Calculated properties

At the LAK level, ordered In0.5Ga0.5Sb (Pmn21, No. 31) shows a mean electron effective mass of 0.02 m_e. Experimentally, In0.5Ga0.5Sb (alloy, F-43m) has an electron mass of 0.065 m_e (polycrystal, 1.2e+19 carriers per cm³, 300 K, n-type, infrared reflectivity). According to GFN1-xTB (tight binding), PbSi7C8 (R3m, No. 160) has a mean electron effective mass of 0.75 m_e. At the LDA level, AuLi2AsS4 (P-42m, No. 111) (remark: doubtful: the gap is so narrow that the bands may be inverted) shows a mean electron effective mass of 0.52 m_e. At the optB88-vdW level, β-quartz GeO2 (P6222, No. 180) shows a mean electron effective mass of 0.38 m_e.